Simulation summary

compound & symmetry & case & functional & remark & work function [eV] \\
\hline
NbW4S10 & Cm & sheet, 1 layer & HSE12s & - & 6.04 \\
SrPd2Ga & P63/mmc & (10-10) surface, 11.3 Å film & HSEsol & - & 3.35 \\
SnPd6Ca2 & P-3m1, trigonal & (0001) surface plane, 11.9 Å thick layer & DFT (PBEsol) & - & 4.73 \\
Sn2In3Mg & - & slab cut parallel to the (010) plane, around 14 Å in thickness, indices relative to the ordered structure's axes, outermost Sn exchanged for Ge & HSE06 hybrid DFT & - & 4.13 \\
Zn2IrMg & I-4m2, tetragonal & (1 0 0) surface plane, 3.8 Å thick layer & r2SCAN meta-GGA & - & 3.60 \\
NbTa2TiC4 & I-4m2, tetragonal & (1 0 0) surface plane, 11.0 Å thick layer & mBEEF & - & 3.65 \\
Zn3PtCa & Cmcm, orthorhombic & (1 1 0) surface plane, 20.5 Å thick layer & r²SCAN+SOC & - & 3.97 \\
SrRu2GeAs & I4mm & (100) surface, 4.2 Å film & r²SCAN+rVV10 & - & 4.00 \\
Nb2CSSe & - & neutral Se vacancy defect in a sheet, 35-site supercell & DFT (PBEsol) & doubtful & 5.04 \\
osmium ditelluride & Pnnm, orthorhombic & (0 1 0) surface plane, 9.6 Å thick layer & r2SCAN meta-GGA & - & 4.86 \\
SnNbHf & I4/mmm, tetragonal & (0 0 1) surface plane, 7.6 Å thick layer & r2SCAN meta-GGA & - & 3.87 \\
Zn2AuZr & F-43m, cubic & (1 1 0) surface plane, 11.4 Å thick layer & HSE06 hybrid DFT & - & 4.26 \\